DFT results

isolated Sb adatom at the A-type step (square microfacet) of Al(111) by transition-state theory on RPBE with r2SCAN+rVV10's prefactor (remark: the same calculation in r2SCAN+rVV10 missed its lab check on barriers) → step-down hop rate per path at 25 °C 82000 s⁻¹, step-down hop rate per path at 100 °C 2.5e+06 s⁻¹, step-down hop rate per path at 250 °C 1.2e+08 s⁻¹, step-down hop rate per path at 400 °C 1.1e+09 s⁻¹
adsorbed Nb monomer at a type-B step (triangular microfacet) on Ti(0001) by transition-state theory on RPBE with PBEsol's prefactor (remark: the same calculation in r2SCAN+rVV10 missed its lab check on barriers; the adatom is metastable, as it's lower once it enters or rearranges the surface) → step-down hop rate per path at 25 °C 2.4e-12 s⁻¹, step-down hop rate per path at 100 °C 1.5e-07 s⁻¹, step-down hop rate per path at 250 °C 0.042 s⁻¹, step-down hop rate per path at 400 °C 44 s⁻¹